HgMnSe2 [P3m1] by PBEsol => DOS within ~0.2 eV of EF 0.052 states/eV per atom, spin polarisation of the electronic states near the Fermi level 16.12 %, maximum spin magnetic moment on a single atom 4.154 Bohr magnetons
HfZrN2 [P4/mmm, tetragonal] by revPBE => DOS within ~0.2 eV of EF 0.320 states/eV per atom, mean magnitude of the group velocity on the Fermi surface 9.795 10⁵ m/s
RuIrGeSi [P4mm, tetragonal], +1% biaxial strain parallel to (001), zero out-of-plane strain by PBE => DOS within ~0.2 eV of EF 0.554 states/eV per atom, mean magnitude of the group velocity on the Fermi surface 4.312 10⁵ m/s, strain-induced change in total energy 4.096 meV/atom, avg. in-plane stress (+ = tension) 4.598 GPa
Zr2FeCu3 [R-3m, rhombohedral], at the lattice parameters of Zr2FePt3 by optB88-vdW => DOS within ~0.2 eV of EF 1.263 states/eV per atom, spin polarisation of the electronic states near the Fermi level -22.45 %, maximum spin magnetic moment on a single atom 2.235 Bohr magnetons
SnGa2Te4 [I-4m2], at 4 GPa by LDA => DOS within ~0.2 eV of EF 0.457 states/eV per atom
Co2NiCu [Imm2], +3.6% shear strain between [100] and [010] by PBEsol => DOS within ~0.2 eV of EF 1.088 states/eV per atom, mean magnitude of the group velocity on the Fermi surface 2.559 10⁵ m/s, spin polarisation of the electronic states near the Fermi level -71.17 %, maximum spin magnetic moment on a single atom 1.625 Bohr magnetons, strain-induced change in total energy 3.027 meV/atom, shearing stress (τ) 2.528 GPa
Co2GeSi [P21/m], on the lattice of Pd2GeSi by PBEsol => DOS within ~0.2 eV of EF 0.855 states/eV per atom
CoCu3 [P-6m2, hexagonal] by LDA => DOS within ~0.2 eV of EF 0.741 states/eV per atom, mean magnitude of the group velocity on the Fermi surface 3.899 10⁵ m/s, spin polarisation of the electronic states near the Fermi level -52.11 %, maximum spin magnetic moment on a single atom 1.470 Bohr magnetons
GeSc2Se2Te2 [R-3m, rhombohedral] by rVV10 => DOS within ~0.2 eV of EF 0.808 states/eV per atom
Mn2IrCo [C2/m, monoclinic], at a pressure of 7.5 GPa by PBEsol (remark: not the ground state) => DOS within ~0.2 eV of EF 1.439 states/eV per atom, mean magnitude of the group velocity on the Fermi surface 2.891 10⁵ m/s, spin polarisation of the electronic states near the Fermi level -9.07 %, maximum spin magnetic moment on a single atom 0.333 Bohr magnetons
Ti3Pb [P63/mmc], +1.2% biaxial strain in the (0001) plane by r2SCAN => DOS within ~0.2 eV of EF 1.085 states/eV per atom, strain-induced change in total energy 3.053 meV/atom, avg. in-plane stress (+ = tension) 2.459 GPa
CdHgSTe [P4/mmm, tetragonal], at the lattice parameters of PbHgSTe by RPBE (remark: doubtful) => DOS within ~0.2 eV of EF 0.275 states/eV per atom, mean magnitude of the group velocity on the Fermi surface 7.100 10⁵ m/s
MoAg [Pmma, orthorhombic] by r2SCAN => DOS within ~0.2 eV of EF 0.771 states/eV per atom, mean magnitude of the group velocity on the Fermi surface 4.082 10⁵ m/s
CoNiGe2 [Pmn21, orthorhombic] by PBEsol => DOS within ~0.2 eV of EF 0.369 states/eV per atom
PbSiGe2 [P3m1], -2.4% uniaxial strain along [1-100], other dimensions held by RPBE (remark: doubtful: the k-mesh, or the interpolation on it, may be too coarse) => DOS within ~0.2 eV of EF 0.134 states/eV per atom
TaNb2N3 [P-3m1, trigonal] by vdW-DF => DOS within ~0.2 eV of EF 0.457 states/eV per atom
Hf3TiN4 [I4/mmm], +2.4% biaxial strain in the (001) plane, other dimensions held by PBE => DOS within ~0.2 eV of EF 0.380 states/eV per atom, strain-induced change in total energy 25.05 meV/atom, avg. in-plane stress (+ = tension) 14.10 GPa
AgSn [P63/mmc, hexagonal] by PBE => DOS within ~0.2 eV of EF 0.374 states/eV per atom, mean magnitude of the group velocity on the Fermi surface 11.09 10⁵ m/s
Nb2Cu [P4/mmm] by PBE => DOS within ~0.2 eV of EF 0.732 states/eV per atom, mean magnitude of the group velocity on the Fermi surface 4.277 10⁵ m/s
NbV [Cmmm, orthorhombic], [100]–[001] shear strain: +1.5% by r2SCAN => DOS within ~0.2 eV of EF 1.510 states/eV per atom, mean magnitude of the group velocity on the Fermi surface 4.163 10⁵ m/s, strain-induced change in total energy 0.046 meV/atom, shearing stress (τ) 0.039 GPa
SbNbCl4I4 [Pmmm, orthorhombic] by PBEsol => DOS within ~0.2 eV of EF 0.295 states/eV per atom
AgCu2Sb2 [P-3m1, trigonal], at a pressure of 2 GPa by LDA => DOS within ~0.2 eV of EF 0.356 states/eV per atom
MgCu2-type ZrV2, (001) biaxial strain, ε = -3.6% by LDA+SOC => DOS within ~0.2 eV of EF 1.827 states/eV per atom
Co2Pd2GeSi3 [Pm, monoclinic] by LAK => DOS within ~0.2 eV of EF 0.263 states/eV per atom